{"compound": "NbO6Ta2", "space_group": "P42/mnm", "method": "r²SCAN", "net magnetic moment μ [μ_B/atom]": 0.00}
{"compound": "Cs2Y2PaSe6", "space_group": "C2/m", "method": "r2SCAN+rVV10", "net magnetic moment μ [μ_B/atom]": 0.09}